First-principles data

With hybrid DFT (HSE06), we obtain for Tl2CaI4 (space group #12) (at 1 gigapascals) a computed smallest direct gap of 3.766 eV.
Calculations on Mg2Cd4S3Se3 (space group P3m1) with r²SCAN+D3(BJ) yield a computed smallest direct gap of 1.583 eV.
With DFT-PBEsol, we obtain for Al2Se5 (space group #87) (under biaxial strain of +0.5% in the (001) plane) a computed smallest direct gap of 1.847 eV.
With hybrid DFT (HSE06), we obtain for wurtsalt ZrZnN2 a computed smallest direct gap of 3.853 eV.
Calculations on ordered GaAs0.5Sb0.5 (space group #156) (under uniaxial strain of +1.2% in the [11-20] direction) with HISS yield a computed smallest direct gap of 0.459 eV, an energy relative to the unstrained cell of 1.491 meV/atom and a uniaxial stress, positive in tension of 1.453 GPa. In the lab, unstrained GaAs0.5Sb0.5 (alloy, F-43m) shows a band gap of 0.81 eV.
With TPSSh, we obtain for GaAgSeTe (space group #24) a computed smallest direct gap of 1.084 eV.
Calculations on Sr3PbSe4 (space group P4/mmm) (-0.5% biaxial strain in the (001) plane) with DFT (LDA) yield a computed smallest direct gap of 1.154 eV.
Calculations on SnSi4O9 (space group C2) with hybrid DFT (HSE06) yield a computed smallest direct gap of 4.574 eV.
Calculations on Hg4MgSeTe4 (space group #44) (at 1 gigapascals) with r²SCAN+rVV10 (remark: doubtful: the gap is so narrow that the bands may be crossed or inverted) yield a computed smallest direct gap of 0.020 eV.
With DFT (r2SCAN), we obtain for BiPO4 (space group Cmcm) a computed smallest direct gap of 4.636 eV.
With GW (G0W0 from HSE06), we obtain for HgNaSbTe4 (space group #82) a computed smallest direct gap of 1.939 eV.
With GW (G0W0 from HSE06), we obtain for Al3GaN2P2 (space group #6) (under uniaxial strain of +1.5% in the [001] direction) a computed smallest direct gap of 2.131 eV.
Calculations on SiGe (space group C2/m) with hybrid DFT (HSE06) yield a computed smallest direct gap of 1.422 eV.
With DFT-PBEsol, we obtain for OsYNaH6 (space group #216) a computed smallest direct gap of 2.784 eV.
With HSE06+D3, we obtain for AtCl3 (space group #36) (remark: doubtful: it relaxed to a cell whose proportions differ from the given one's by over 8%) a computed smallest direct gap of 2.526 eV.
Calculations on CsRb2LiF4 (space group Imm2) with PBE0 yield a computed smallest direct gap of 7.769 eV, a shear modulus (Hill average) of 8.67 GPa, a Young's modulus (Hill average) of 23.45 GPa, a Poisson's ratio (Hill average) of 0.353, a longitudinal speed of sound in a polycrystal of 3.138 km/s and a transverse speed of sound in a polycrystal of 1.497 km/s.